Calculations on an unsupported (111) nanosheet comprising 5 cationic layers of m-ZrO2 (P21/c) (H2O uptake: 5 per 49 Å² per face) with one-shot HSE06 on r2SCAN+rVV10 orbitals and geometries (remark: not checked against measurements; some molecules are loosely bound and turn easily; sensitive to the arrangement of H; the k-mesh can miss a band edge) yield a mean electron affinity χ of the two faces, referenced to the bulk conduction band minimum of 0.92 eV.
With r2SCAN+rVV10, we obtain for a free-standing (101) slab of polar orthorhombic (Pca21) HfO2 with 8 cation layers (polar along c, each face carrying 1 NH in place of 1 O per 36 Å²) (remark: not checked against measurements; it may have no barrier to the lower form; sensitive to the arrangement of H; only metastable; the k-mesh can miss a band edge) a χ (bulk CBM, P⁺ surface) of 0.43 eV and an electron affinity E_vac − EC (bulk EC, surface with negative bound polarization charge) of 2.29 eV.